Calculated properties

PBEsol ΔSCF on r2SCAN+rVV10 geometries run on pristine iridium (111) substrate, N atom (in C6H18N3Sn; bonded to 2 C and Sn, and to Ir of the surface; one of 2 alike) of reacted Sn(NMe2)4 (split into C6H18N3Sn (on Ir) and C2H6N (on Ir)), adsorbed at an areal density of 0.98/nm² (remark: its lab check passed, but had no case like this; other products may be lower) finished: N 1s XPS peak position on a Fermi-referenced binding-energy scale calibrated with one measured line = 398.73 eV
HSE06-D3(BJ)//r2SCAN+rVV10 run on clean GaAs(001)-β2(2×4), reaction HCl(g) → Cl* + H* (dissociative adsorption) at the two atoms of one dimer (bare As and bare As), the dimer is a top one, 2.55 nm² cell (remark: r2SCAN+rVV10 missed its lab check on barriers; the saddle may be that of another motion) finished: activation barrier from an intermediate = 2.11 eV, energy of the transition state above the separated reactants = 0.62 eV, reverse barrier relative to an intermediate state = 1.34 eV
RPBE//rev-vdW-DF2 run on CHC(a) → C2(a) + H(a) on the Ru(0001) surface with a preadsorbed fluorine density of 11.8 atoms/nm², lateral cell area: 1.02 nm² (remark: not checked against measurements; the layer rearranges into a higher form than its reference, and a lower one may exist) finished: ΔE_rxn (species adsorbed separately) = 1.80 eV
r2SCAN+rVV10 run on Pca2_1 HfO2 (111) slab in vacuum (5 cation layers), polarization along c, fluorine substituted for oxygen 2:1 on both surfaces, 4 O replaced per surface per 45 Å² cell (remark: not checked against measurements) finished: average bond length of 3-fold coordinated O at the positive polar surface = 2.05 angstrom, mean net Bader charge of O coordinated to 3 metal atoms at the positive polar face = -1.25 e, average bond length of 4-fold coordinated O at the positive polar surface = 2.19 angstrom, mean net Bader charge of O coordinated to 4 metal atoms at the positive polar face = -1.33 e
r2SCAN run on platinum in Fm-3m, cubic, Pt-site Re at the (111) ISF (remark: not checked against measurements) finished: E_seg at the site nearest the fault plane, negative for binding = -0.039 eV
HSE06 on r2SCAN geometries run on amorphous multicomponent oxide with In, Ga and Zn cations in a mole ratio of 2:1:2, Zn atom (neighbours O at 1.88, 1.93 and 1.94 Å; nearest metal In at 3.00 Å; 2.14 Å from the defect) at an O vacancy (charge +1; the missing O was bonded to 3 In and 1 Zn; nearest metals In at 2.0 Å, Zn at 2.1 Å, In at 2.2 Å, In at 2.6 Å and Zn at 3.6 Å) (remark: not checked against measurements; a learned potential made the glass; the isotropic part lacks core polarization; this form is never the stable one in HSE06) finished: isotropic part of the ⁶⁷Zn hyperfine interaction = 14.9 MHz, ⁶⁷Zn hyperfine principal value (smallest in magnitude) = 11.7 MHz, intermediate-magnitude principal value of the ⁶⁷Zn hyperfine tensor = 13.2 MHz, ⁶⁷Zn hyperfine principal value (largest in magnitude) = 19.7 MHz
r2SCAN+rVV10 run on OH–graphene adsorption complex (freestanding sheet), non-dissociative adsorption, θ = 0.77 nm⁻² (remark: not checked against measurements) finished: adsorption energy (negative if bound) = -0.58 eV
r2SCAN on r2SCAN+rVV10 geometries run on a free-standing (001) film of 6 cation layers cut from polar orthorhombic (Pca21) ZrO2, polar axis c, 1×2 cell, with 1 × (F⁻ added on the positive face and O replaced by F on the negative face) per 53 Å² cell (remark: not checked against measurements; includes the effect of the field from its faces' net charge; rough, as the bare film leaves this phase) finished: ΔE per added surface charge pair vs. the bare slab (HF consumed, H2O released, ΔE < 0 is favorable) = -1.731 eV
ωB97M-V/SMD//B3LYP-D4 with 12 explicit outer waters run on aqueous species Ca(NH2OH)(H2O)7²⁺, square antiprismatic, singlet, ligand bound by 1 O on N, protonated at amine N; ligand, in any protonation state: hydroxylamine finished: summed IAO partial charge of the outer waters = 0.26 e
r2SCAN run on IGZO in P2/m, monoclinic, aluminum substituting for gallium neighboring nitrogen substituting for oxygen, cation-ordered structure, lowest-energy configuration for each charge state (remark: the supercell may bias an open shell's anisotropy; not checked against measurements) finished: lowest eigenvalue of the elastic dipole tensor in charge state +2, with the Fermi level at the VBM (positive for lattice expansion) = 0.5 eV, intermediate principal value of the elastic dipole tensor (positive = expansive) for charge state +2, Fermi level at the VBM = 8.1 eV, largest elastic dipole eigenvalue at charge +2, Fermi energy at the valence-band maximum (positive if the lattice expands) = 18.1 eV
r2SCAN+rVV10 run on (110) surface of molybdenum carrying 5.4 Cl per nm² on the terrace, etch step *MoO2Cl + *Cl → MoO2Cl2(g) (the Mo is an adatom, and takes Cl from the terrace), A = 1.12 nm² per surface cell (remark: not checked against measurements) finished: forward activation energy, relative to the initial state (IS) = 0.13 eV, reverse reaction barrier with the products still adsorbed = 0.17 eV, effective barrier including desorption, defined as the largest rise from any state to a later state = 5.00 eV
TASK run on near-interface oxygen vacancy in a-Al2O3/a-In3GaZn2O8, z = 0.4 Å into amorphous Al2O3, with z = 0 at interface 1 (remark: one site in one model; one charge is only metastable; a lower structure may be missing; the same calculation in HSE06 missed its lab check) finished: (+2/+1) charge transition level above the a-In3GaZn2O8 VBM = 4.54 eV, (+2/0) charge transition level above the a-In3GaZn2O8 VBM = 3.31 eV